SevenNet-0 (machine-learned potential) gives Ba2Ir2Zn in R-3m (remark: doubtful: it relaxed to a cell whose proportions differ from the given one's by over 8%) a C11 of 72.98 GPa, a C12 of 38.06 GPa, a C13 of 0.21 GPa, a C33 of 0.19 GPa and a C44 of -0.01 GPa. rVV10 gives ZrMo2S8 in P-3m1 (remark: doubtful: the cell is unstable against strain in DFT) a C11 of -69.24 GPa, a C12 of 187.3 GPa, a C13 of 18.13 GPa, a C33 of 22.39 GPa and a C44 of -118.3 GPa. PET-MAD-S 1.6 (machine-learned potential) predicts that Pb3HgSTe3 in R3m (remark: doubtful: the cell is unstable against strain in DFT) has a C11 of 52.80 GPa, a C12 of 47.20 GPa, a C13 of 34.52 GPa, a C33 of 63.52 GPa and a C44 of -3.43 GPa. DFT-PBEsol predicts that NaIn3As2Te2 in P-4m2 has a C11 of 65.47 GPa, a C12 of 13.79 GPa, a C13 of 26.46 GPa, a C33 of 51.52 GPa and a C44 of -1.99 GPa. PET-OMAD-S (machine-learned potential) gives LaPtSn3 in I4mm a C11 of 92.45 GPa, a C12 of 71.42 GPa, a C13 of 63.97 GPa, a C33 of 107.4 GPa and a C44 of -62.55 GPa. SevenNet-l3i5 (machine-learned potential) predicts that tetragonal Hf4CoAg in P4/mmm, #123 has a C11 of 167.2 GPa, a C12 of 102.3 GPa, a C13 of 113.5 GPa, a C33 of 169.8 GPa and a C44 of -40.18 GPa. DFT-PBEsol gives cubic MgScIrPb in F-43m, #216 a C11 of 104.0 GPa, a C12 of 114.6 GPa and a C44 of 53.84 GPa. DFT-HSE06 gives cubic LiFe2Si in Fm-3m, #225 (remark: doubtful) a C11 of 73.41 GPa, a C12 of 106.9 GPa and a C44 of 100.5 GPa. SevenNet-l3i5 (machine-learned potential) predicts that hexagonal RbIBr2 in P63/mmc, #194 has a C11 of 6.21 GPa, a C12 of 4.01 GPa, a C13 of 5.82 GPa, a C33 of 12.88 GPa and a C44 of 0.22 GPa. PET-OMAD-S (machine-learned potential) predicts that rhombohedral CsHSe in R3m, #160 has a C11 of 20.92 GPa, a C12 of 9.33 GPa, a C13 of 7.21 GPa, a C33 of 8.71 GPa and a C44 of 6.63 GPa. PET-MAD-S 1.6 (machine-learned potential) predicts that BaWF6 in P312 has a C11 of 15.31 GPa, a C12 of 19.79 GPa, a C13 of 25.09 GPa, a C33 of 51.57 GPa and a C44 of 7.27 GPa. PET-OMat-S (machine-learned potential) predicts that rhombohedral BAlNAs in R3m, #160 has a C11 of 158.8 GPa, a C12 of 117.1 GPa, a C13 of 10.42 GPa, a C33 of 189.7 GPa and a C44 of -249.2 GPa. DFT-r2SCAN gives tetragonal CuYGeS4 in I-4, #82 (remark: doubtful: it relaxed to a cell whose proportions differ from the given one's by over 8%) a C11 of 74.76 GPa, a C12 of 29.83 GPa, a C13 of 21.91 GPa, a C33 of 17.02 GPa and a C44 of 16.21 GPa. PET-OMAD-S (machine-learned potential) gives InB3N3As in P3m1 a C11 of 313.6 GPa, a C12 of 87.06 GPa, a C13 of 4.64 GPa, a C33 of 2.70 GPa and a C44 of -0.38 GPa. DFT-PBEsol predicts that hexagonal Ti2NbCu3 in P-6m2, #187 (remark: doubtful: the cell is unstable against strain in DFT) has a C11 of 128.8 GPa, a C12 of 183.7 GPa, a C13 of 89.91 GPa, a C33 of 265.2 GPa and a C44 of 48.32 GPa. DFT (LDA) gives trigonal LiIrO2 in P-3m1, #164 (remark: doubtful: the cell is unstable against strain in DFT) a C11 of 247.3 GPa, a C12 of 81.26 GPa, a C13 of 34.75 GPa, a C33 of 227.7 GPa and a C44 of -5.14 GPa.